formula, system, theory, remark, Arrhenius activation energy of the surface reaction starting from the adsorbed state at 250 °C [eV], decadic logarithm of the rate coefficient in s⁻¹ for reaction out of the adsorbed state at 250 °C, log10(k_rev/s⁻¹) at 250 °C, log10 of the reaction probability at 250 °C
bare Ru(0001), "reaction RuCp2 → C10H9Ru* + H* (by C-H scission; RuCp2 = bis(cyclopentadienyl)ruthenium) at a full inhibitor layer of trimethoxy(propyl)silane (bound by Si(nPr)(OMe)3 → SiC6H15O3* + ½ H2; 1.9 per nm²), less one molecule per cell,, 1.57 nm² cell, gas at 10 Pa", transition-state theory on optB88-vdW//r2SCAN+rVV10, "not checked against measurements; from a constrained structure, not a true saddle; the top may be a constrained point on the way into the layer; with estimated vibrations", 0.81, 4.2, -0.9, -2.0